DFT results

r²SCAN+D3(BJ) gives C8H10N2O3 in #9 a longest distance from N to its first shell of neighbours of 1.358 Å.